Simulation summary

HSE06 on r2SCAN geometries gives a Zn atom (bonded to 4 O; to 5 O without the defect; 2.45 Å from the defect) at an O vacancy (charge +2; the missing O was bonded to 1 In, 1 Ga and 2 Zn; nearest metals In at 2.3 Å, Zn at 2.4 Å, Zn at 2.5 Å, Ga at 2.8 Å and Zn at 3.4 Å) in InGaZnO4 in a low-density amorphous state at 5.24 g/cm³ (remark: such values missed their lab check; a learned potential made the glass) a ⁶⁷Zn quadrupolar coupling constant C_Q of -23.9 MHz. HSE06 on r2SCAN geometries predicts that a Zn atom (neighbours O at 1.88, 1.99, 2.03 and 2.08 Å; nearest metal Zn at 2.94 Å; 3.68 Å from the defect) at an O vacancy (charge +2; the missing O was bonded to 4 In; nearest metals In at 2.2 Å, In at 2.5 Å, In at 2.6 Å, In at 2.6 Å and Zn at 2.9 Å) in amorphous In-Zn oxide (In:Zn = 1:3) (remark: such values missed their lab check; a learned potential made the glass) has a ⁶⁷Zn quadrupolar coupling constant C_Q of -24.1 MHz and an EFG asymmetry parameter η of 0.24. LAK on r2SCAN geometries predicts that a Zn atom (bonded to 4 O and 1 H; to 4 O without the defect; 1.71 Å from the defect) at interstitial H (charge -1; as H on metal; nearest metals Zn at 1.6 Å, Zn at 1.7 Å, In at 2.7 Å, In at 3.4 Å and Ga at 3.6 Å) in amorphous InGaZnO_x (In/Ga/Zn molar ratio 5/1/6) (remark: such values missed their lab check; a learned potential made the glass; usually not the lowest form at this charge; includes a lasting rearrangement of the glass) has a ⁶⁷Zn quadrupolar coupling constant C_Q of 15.7 MHz. LAK on r2SCAN geometries predicts that a Zn atom (bonded to 4 O at 1.95 to 2.08 Å) in amorphous InGaZnO_x (In/Ga/Zn molar ratio 1/1/4) (defect-free, quenched sample 1) (remark: such values missed their lab check; a learned potential made the glass) has a ⁶⁷Zn quadrupolar coupling constant C_Q of 20.0 MHz.